BEEF-vdW gives substitutional Cd on the Zn site in wurtzite-stannite copper zinc silicon selenide (1 of 4 replaced) a calculated widest gap near the Fermi level of 0.605 eV and a calculated gap between filled and empty levels of 0.605 eV. In the lab, undoped Cu2ZnSiSe4 (orthorhombic, wurtzite-derived, Pmn21) shows a band gap of 2.2 eV.
DFT-r2SCAN gives Bi substituting for Se in Ag2InBSe4 in I-4 (1 in 16) a calculated widest gap near the Fermi level of 0.376 eV and a calculated gap between filled and empty levels of 0.376 eV.
HSE06+D3(BJ) predicts that In7GaSe6S2 in Pm has a calculated widest gap near the Fermi level of 1.358 eV and a calculated gap between filled and empty levels of 1.358 eV.
DFT-PBEsol predicts that a neutral missing As atom in B5N3PAs in Imm2 (periodic cell with 50 atoms) has a calculated widest gap near the Fermi level of 1.180 eV and a calculated gap between filled and empty levels of 0.000 eV.
B3PW91 gives BaSrSi in F-43m a calculated widest gap near the Fermi level of 1.002 eV and a calculated gap between filled and empty levels of 1.002 eV.
r2SCAN+rVV10 predicts that substitutional Cd on the Li site in LiMnO2 (lithium manganese(III) oxide) in Fddd (1 of 8 replaced) (remark: doubtful) has a calculated widest gap near the Fermi level of 0.444 eV.
DFT-HSE06 predicts that neutral P on the In site in In2Al2PAs3 in P-4m2 (periodic cell with 32 atoms) has a calculated widest gap near the Fermi level of 0.439 eV and a calculated gap between filled and empty levels of 0.382 eV.
DFT-r2SCAN gives a neutral missing Pb atom (11-fold site) in Pb4F7I in Cmcm (periodic cell with 24 atoms) (remark: doubtful: the cell's symmetry or starting geometry may have kept it from a lower structure) a calculated widest gap near the Fermi level of 2.736 eV and a calculated gap between filled and empty levels of 0.624 eV.
DFT-HSE06 predicts that substitutional Cr on the In site in orthorhombic indium monosulfide (1 of 16 replaced) (remark: doubtful: it relaxed to a cell whose proportions differ from the given one's by over 8%) has a calculated widest gap near the Fermi level of 1.886 eV, a calculated gap between filled and empty levels of 1.886 eV, a net spin moment of the cell of 3 μB and a largest spin moment on one atom of 3.006 μB. In experiments on undoped InS (β, orthorhombic, Pnnm), the band gap is 2.07 eV (indirect).
DFT-HSE06 predicts that a two-dimensional structure of Sn5S6Se4 has a calculated widest gap near the Fermi level of 1.784 eV and a calculated gap between filled and empty levels of 1.784 eV.
v2-sregTM gives substitutional Ga on the In site in InTaO4 (indium tantalate) in Pnc2 (1 of 4 replaced) a calculated widest gap near the Fermi level of 3.735 eV and a calculated gap between filled and empty levels of 3.735 eV.
DFT (LDA) predicts that a neutral Li self-interstitial in Li2PdBr6 in P-31m (periodic cell with 27 atoms) has a calculated widest gap near the Fermi level of 0.674 eV and a calculated gap between filled and empty levels of 0.000 eV.